Calculated properties

compound, case, theory, remark, result
(2×1)-reconstructed Si0.5Ge0.5(100) with each dimer atom capped by a single H, "surface Ge atom (bonded to H, Si and Ge, and to In of the adsorbate; 0.2 Å above the adsorbate-free surface's top heavy atom; one of 2 alike) beside reacted InMe3 (split into CH3In (on Ge) and 2 × CH3 (on Si)), coverage 0.82 × 10¹⁴ cm⁻²", r2SCAN+rVV10, one random arrangement of the alloy; other products may be lower, d_Ge-H 1.55 angstrom; d_Ge-Si 2.37 angstrom; bond distance R(Ge–Ge) 2.51 angstrom; germanium–indium bond distance to the adsorbate 2.73 angstrom
α-cristobalite SiO2(101) with 4.9 Q³ silanols/nm², "Ge atom (bonded to 2 H, and to O of the surface) of intact adsorbed GeH2, coverage 0.61 × 10¹⁴ cm⁻²", r2SCAN+rVV10, "at best metastable, as a reacted form is lower", d_Ge-H 1.56 angstrom; r(Ge_ads–O_surf) 2.15 angstrom; height above the topmost non-hydrogen atom of the adsorbate-free surface 1.1 angstrom